Crystal; Space group; System; Functional; Remark; ω_max(Γ) [1/cm]
orthorhombic Zr6FeCd5; Immm; -; SevenNet-l3i5 (machine-learned potential); without LO-TO splitting; 180
rhombohedral Sn3C6Si5; R3m; -; PET-MAD-S 1.6 (machine-learned potential); without LO-TO splitting; 1094
trigonal Li2NaTa3O9; P-3m1; -; MACE-MPA-0 (machine-learned potential); without LO-TO splitting; 979
monoclinic Cs4CdZnPb2; C2/m; -; MACE-MPA-0 (machine-learned potential); without LO-TO splitting; 167
tetragonal LaCuAuSn2; I-4m2; -; PET-OMAD-S (machine-learned potential); without LO-TO splitting; 197
Ga6N3PAs2; P3m1; -; PET-OMAD-S (machine-learned potential); without LO-TO splitting; 618
trigonal In2NBi; P3m1; -; SevenNet-l3i5 (machine-learned potential); without LO-TO splitting; 461
orthorhombic Fe5Zn; Cmmm; -; GGA-PBEsol; without LO-TO splitting; 326
cubic Ti3Au; Pm-3m; lattice parameters set to Ti3Cu values; MACE-MPA-0 (machine-learned potential); without LO-TO splitting; 262
LaHgGa; P63/mmc; -; PET-OMat-S (machine-learned potential); without LO-TO splitting; 163
tetragonal Hf4Fe3Rh; P4/mmm; -; r²SCAN; without LO-TO splitting; 233
orthorhombic Zr3Al4; Immm; -; PET-OMat-S (machine-learned potential); without LO-TO splitting; 419